crystal; symmetry; system; method; result
Ru2ZnAl3; P4/mmm; (101) surface, 8.7 Å film; PBEsol; density of states within about 0.2 eV of the Fermi energy 0.439 states/eV per atom
intermetallic Sr6RhGa2; P-62m; -; PBEsol; "density of states within about 0.2 eV of the Fermi energy 0.663 states/eV per atom; VRH shear modulus G 12.51 GPa; Hill-averaged Young's modulus 32.54 GPa; second-order elastic constant C11 38.11 GPa; second-order elastic constant C12 18.14 GPa; second-order elastic constant C13 22.67 GPa"
manganese silver selenide MnAg3Se4; I-42m; (100) surface, 11.7 Å thick film; PBEsol; "density of states within about 0.2 eV of the Fermi energy 0.367 states/eV per atom; spin polarization near the Fermi level 56.30 %; maximum site-projected spin moment 2.738 Bohr magnetons"
Y3RhPd2InSn2; Amm2; -; HISS; density of states within about 0.2 eV of the Fermi energy 0.350 states/eV per atom
yttrium zinc rhodium germanide YZnRhGe2; I-4m2; -; PBEsol; density of states within about 0.2 eV of the Fermi energy 0.386 states/eV per atom
chromium phosphide CrP; -; thin film exposing the (100) face, roughly 9 Å in thickness, outermost Cr sites occupied by Mo; PBEsol; density of states within about 0.2 eV of the Fermi energy 0.909 states/eV per atom
intermetallic MoPt5Cu4; P4/mmm; (101) surface, 8.2 Å thick film; AM05; density of states within about 0.2 eV of the Fermi energy 0.772 states/eV per atom
Hf2ZrC2N; P3m1; (11-20) surface, 6.5 Å thick film; LDA; density of states within about 0.2 eV of the Fermi energy 0.508 states/eV per atom
intermetallic TaNb2W8; C2/m; (110) surface, 9.3 Å thick film; PBEsol; density of states within about 0.2 eV of the Fermi energy 0.884 states/eV per atom
intermetallic Y4Au5In; P4/mmm; (110) surface, 10.0 Å thick film; HSE03; density of states within about 0.2 eV of the Fermi energy 0.646 states/eV per atom
intermetallic Ag2CuAl2; R-3m; (10-11) surface, 7.4 Å thick film; HISS; density of states within about 0.2 eV of the Fermi energy 0.365 states/eV per atom
intermetallic Ag5Cu2; I4/mmm; -; rMS-RPBEl; density of states within about 0.2 eV of the Fermi energy 0.279 states/eV per atom